Calculated properties

| Compound | Symmetry | System | Method | Remark | Result |
|---|---|---|---|---|---|
| SiC (carborundum) | P6_3mc | 6H polytype, in tension along [10-10], other stresses relaxed | r²SCAN | - | volumetric strain at a tensile strain of 15% 12.2 %; volumetric strain at a tensile strain of 17.5% 14.6 %; volumetric strain at a tensile strain of 18.8% 15.9 %; volumetric strain at a tensile strain of 20% 17.2 % |
| TaC (tantalum(IV) carbide) | Fm-3m | in shear on (110) along [1-10], other stresses relaxed | r²SCAN | past the first instability in r2SCAN | volume strain εV under 10.5% applied shear strain 1.7 %; volume strain εV under 14% applied shear strain 3.0 %; volume strain εV under 17.5% applied shear strain 4.5 %; volume strain εV under 19.8% applied shear strain 5.6 %; volume strain εV under 21% applied shear strain 6.3 %; volume strain εV under 22.8% applied shear strain 7.2 % |
| VC (vanadium(IV) carbide) | Fm-3m | in tension along [100], other stresses relaxed | r²SCAN | past the first instability in r2SCAN | volumetric strain at a tensile strain of 20% 13.8 %; volumetric strain at a tensile strain of 22.5% 15.6 % |
| RhSi (rhodium monosilicide) | P2_13 | B20 structure, in shear on (001) along [100], other stresses relaxed | r²SCAN | - | volume strain εV under 17.5% applied shear strain 1.5 %; volume strain εV under 18.4% applied shear strain 1.6 %; volume strain εV under 19.2% applied shear strain 1.8 %; volume strain εV under 21% applied shear strain 2.0 % |
| NbAl3 (niobium trialuminide) | I4/mmm | D022 structure, under a constant hydrostatic pressure of 8 GPa, in tension along [001], other stresses relaxed, stress and strain counted from the hydrostatic state | r²SCAN | - | volumetric strain at a tensile strain of 15% 11.7 %; volumetric strain at a tensile strain of 17.5% 13.7 % |
| Ru | P63/mmc | ordered alloy with Y on 1 of 16 Ru sites, neutral Ru15Y cell of symmetry P-6m2, in tension along [0001], other stresses relaxed | r²SCAN | run without spin, though a magnetic state lies lower at the highest stress | volumetric strain at a tensile strain of 15% 8.7 %; volumetric strain at a tensile strain of 17.5% 10.0 %; volumetric strain at a tensile strain of 20% 11.5 % |
| TaN (tantalum(III) nitride) | P-62m | ε-phase structure, in tension along [0001], other stresses relaxed | r²SCAN | past the first instability in r2SCAN | volumetric strain at a tensile strain of 35% 23.2 %; volumetric strain at a tensile strain of 37.5% 24.7 %; volumetric strain at a tensile strain of 40% 26.2 % |
| PtSi (platinum monosilicide) | Pnma | MnP-type structure, axes b < a < c, in tension along [010], other stresses relaxed | r²SCAN | in r2SCAN the structure is unstable, or nearly so, even before it's strained | volumetric strain at a tensile strain of 1% 0.3 %; volumetric strain at a tensile strain of 2.5% 0.8 %; volumetric strain at a tensile strain of 5% 1.6 %; volumetric strain at a tensile strain of 7.5% 2.5 %; volumetric strain at a tensile strain of 10% 3.4 %; volumetric strain at a tensile strain of 12.5% 4.2 % |
| Mo5Si3 (pentamolybdenum trisilicide) | I4/mcm | W5Si3-type structure, in tension along [001], other stresses relaxed | r²SCAN | past the first instability in r2SCAN | volumetric strain at a tensile strain of 25% 13.3 %; volumetric strain at a tensile strain of 27.5% 14.8 %; volumetric strain at a tensile strain of 30% 16.2 %; volumetric strain at a tensile strain of 32.5% 17.7 %; volumetric strain at a tensile strain of 35% 19.3 %; volumetric strain at a tensile strain of 37.5% 20.7 % |
| Rh (elemental rhodium) | Fm-3m | in tension along [211], other stresses relaxed | r²SCAN | run without spin, though a magnetic state lies lower at the highest stress | volumetric strain at a tensile strain of 1% 0.5 %; volumetric strain at a tensile strain of 2.5% 1.3 %; volumetric strain at a tensile strain of 5% 2.7 %; volumetric strain at a tensile strain of 7.5% 4.0 % |
| RuSi | Pm-3m | in tension along [210], other stresses relaxed | r²SCAN | past the first instability in r2SCAN | volumetric strain at a tensile strain of 7.5% 3.8 %; volumetric strain at a tensile strain of 10% 5.2 %; volumetric strain at a tensile strain of 12.5% 6.5 %; volumetric strain at a tensile strain of 15% 7.7 %; volumetric strain at a tensile strain of 17.5% 8.9 %; volumetric strain at a tensile strain of 20% 10.2 % |
| KTaO3 (potassium metatantalate) | Pm-3m | cubic perovskite structure, in shear on (001) along [110], other stresses relaxed | r²SCAN | past the first instability in r2SCAN | volume strain εV under 7% applied shear strain 0.0 %; volume strain εV under 10.5% applied shear strain -0.1 %; volume strain εV under 14% applied shear strain -0.1 %; volume strain εV under 17.5% applied shear strain -0.1 %; volume strain εV under 21% applied shear strain -0.1 %; volume strain εV under 24.5% applied shear strain -0.1 % |
| NbN (niobium(III) nitride) | Fm-3m | under a constant hydrostatic pressure of 4 GPa, in shear on (110) along [1-10], other stresses relaxed, stress and strain counted from the hydrostatic state | r²SCAN | in r2SCAN the structure is unstable, or nearly so, even before it's strained | volume strain εV under 21% applied shear strain 5.8 % |
| Al | Fm-3m | under a constant hydrostatic pressure of 8 GPa, in tension along [111], other stresses relaxed, stress and strain counted from the hydrostatic state | r²SCAN | past the first instability in r2SCAN | volumetric strain at a tensile strain of 17.5% 11.0 % |
| BaZrO3 | Pm-3m | cubic perovskite structure, in tension along [100], other stresses relaxed | r²SCAN | past the first instability in r2SCAN | volumetric strain at a tensile strain of 5% 3.0 %; volumetric strain at a tensile strain of 7.5% 4.5 %; volumetric strain at a tensile strain of 10% 6.1 %; volumetric strain at a tensile strain of 12.5% 7.8 %; volumetric strain at a tensile strain of 15% 9.5 %; volumetric strain at a tensile strain of 17.5% 11.2 % |
| GaN (gallium mononitride) | P6_3mc | ordered alloy with Mg on 1 of 8 Ga sites, wurtzite structure, neutral Ga7MgN8 cell of symmetry P3m1, in tension along [0001], other stresses relaxed | r²SCAN | run without spin, though a magnetic state lies lower at the highest stress | volumetric strain at a tensile strain of 13.6% 9.7 %; volumetric strain at a tensile strain of 15% 11.2 % |